Simulation summary

melt-quenched amorphous Zr0.67Hf0.25Ta0.08O2.04 / r2SCAN with HSE06's shift (remark: a learned potential made the glass) / computed Tauc bandgap E_g 5.04 eV / RI at 633 nm 2.188
melt-quenched amorphous Nb0.5Ti0.5O2.25 / r2SCAN+rVV10 (remark: a learned potential made the glass) / density 4.281 g/cc / E 96.2 GPa / mean cation coordination number 5.60 / average bond length d_avg 1.950 Å / E_form -3.05 eV atom⁻¹
amorphous Hf37La31Al25Zr7 oxide / r2SCAN with HSE06's shift (remark: a learned potential made the glass) / computed Tauc bandgap E_g 5.51 eV / RI at 633 nm 1.980
melt-quenched amorphous Hf0.36Al0.28Zr0.23Sc0.13O1.795 / r2SCAN with HSE06's shift (remark: a learned potential made the glass) / computed Tauc bandgap E_g 5.41 eV / RI at 633 nm 2.048